First-principles data

When orthorhombic Pb2BaF6 (Immm) is calculated with r²SCAN, the density is 6.79 g/cm³, the energy above competing phases is 4 meV/atom and the cohesive energy is 4.53 eV/atom.

We ran r²SCAN on rhombohedral RbSiH3 (R3m) and found that its density is 1.87 g/cm³, its energy above competing phases is 64 meV/atom and its cohesive energy is 2.65 eV/atom.

When cubic Ir7Rh (Fm-3m) is calculated with r²SCAN, the density is 21.25 g/cm³, the cohesive energy is 6.92 eV/atom and the states at Fermi level is 0.92 per eV per atom.

When orthorhombic NiNaP3 (Cmmm) (spin-paired calculation) is calculated with r²SCAN, the density is 3.66 g/cm³, the cohesive energy is 3.45 eV/atom and the states at Fermi level is 0.37 per eV per atom.

When BiPtTe (P213) is calculated with r²SCAN+rVV10, the density is 11.80 g/cm³, the energy above competing phases is -14 meV/atom, the cohesive energy is 4.09 eV/atom and the states at Fermi level is 0.46 per eV per atom. In the lab, BiPtTe (maslovite, Pa-3) shows a density of 11.81 g/cm³ (calculated from X-ray cell).

When HfSiTe (P4/nmm) is calculated with r²SCAN, the density is 8.04 g/cm³, the energy above competing phases is -9 meV/atom, the cohesive energy is 5.23 eV/atom and the states at Fermi level is 0.21 per eV per atom. As measured, it has a density of 8.47 g/cm³ (calculated from lattice parameters).

When rhombohedral CeSrN2 (R-3m) is calculated with r²SCAN, the density is 6.19 g/cm³, the energy above competing phases is -115 meV/atom and the cohesive energy is 5.24 eV/atom.

When SnI2·2H2O (I-4m2) is calculated with rev-vdW-DF2, the density is 3.73 g/cm³ and the energy above competing phases is 71 meV/atom.

We ran GGA-PBEsol on orthorhombic FeNbP (Pnma) and found that its density is 8.02 g/cm³ and its states at Fermi level is 0.28 per eV per atom.

When monoclinic YbThC2H2 (Cm) is calculated with r²SCAN, the density is 8.55 g/cm³, the cohesive energy is 5.14 eV/atom and the states at Fermi level is 0.389 per eV per atom.

We ran rev-vdW-DF2 on Hg2O (P-1) and found that its density is 11.72 g/cm³.

When RbTaOCl4 (P2/c) is calculated with r²SCAN+rVV10, the density is 4.15 g/cm³, the energy above competing phases is 13 meV/atom and the cohesive energy is 4.66 eV/atom.